Computed values

calcium lead tin oxide (CaPbSn2O6) (P4/mmm)
functional: DFT (PBEsol)
remark: doubtful
hole mass (harmonic mean over directions): 1.710 m_e

yttrium bismuth oxide (Y3BiO7) (Cmcm)
functional: DFT (PBEsol)
hole mass (harmonic mean over directions): 1.469 m_e